DFT results

When gaseous PtI2⁺ (doublet, cation of: platinum diiodide) is calculated with PBE0-D3(BJ)//ωB97X-D3(BJ) (remark: the ion may have a lower form), the electronic energy of the S = 3/2 state relative to the S = 1/2 state is 0.20 eV. We ran r²SCAN-D4//ωB97X-D3(BJ) on gaseous Ti(NEtMe)2⁻ (doublet, anion of: bis(ethylmethylamido)titanium) and found that its electronic energy of the S = 3/2 state relative to the S = 1/2 state is 0.15 eV.